Calculated properties

open-framework silicon (Si24), under biaxial strain of +1% in the (010) plane, other dimensions fixed by SevenNet-0 (machine-learned potential) => lowest optical phonon at the zone centre (negative if imaginary) 55.09 cm⁻¹
pyrite-type silica in Pa-3, cubic by r2SCAN => Poisson's ratio (Hill average) 0.217, longitudinal speed of sound in a polycrystal 12.20 km/s, transverse speed of sound in a polycrystal 7.336 km/s, elastic Debye temperature 1244 K; vs observed: SiO2 (amorphous): Poisson's ratio = 0.17, longitudinal speed of sound = 5.93 km/s; SiO2 (amorphous, vitreous silica): transverse speed of sound = 3750 m/s (ultrasonics); SiO2 (hexagonal): Debye temperature = 602 K (from elastic constants)
MgZrN2 in R-3m, -3% biaxial strain in the (0001) plane, other dimensions held by r2SCAN => theoretical band gap 1.16 eV
CdSnSiO5 in C2/c, at 16 GPa by optB88-vdW => volume 11.2 Å³/atom
Sr4PbTe5 in I4/mmm by PBEsol (remark: without LO-TO splitting) => highest zone-center phonon frequency 135 cm-1
MnMo3 in Cmmm, orthorhombic by AM05 => net magnetic moment 0.40 μB/atom
Hf3Te2 in I4/mmm, tetragonal by rVV10 (remark: without LO-TO splitting) => highest zone-center phonon frequency 163 cm-1
MgAgAsS4 in I-4, tetragonal by mBJ => hole mass (harmonic mean over directions) 1.738 m_e
LiSi2P3 in Imm2, orthorhombic, +1.5% [001]/[100] shear strain by PBEsol => theoretical smallest direct gap 0.175 eV
Y2NiSiO6 in R-3, rhombohedral by HSE06 => volume 10.2 Å³/atom
AgNO3 in P21212 by PBEsol (remark: without LO-TO splitting) => highest zone-center phonon frequency 1338 cm-1
NiIrRu2 in Pmm2, orthorhombic by PBEsol => lowest optical phonon at the zone centre (negative if imaginary) 128.5 cm⁻¹, electron-phonon coupling constant λ 0.473, electrons' mean free path at 300 K 4.196 nm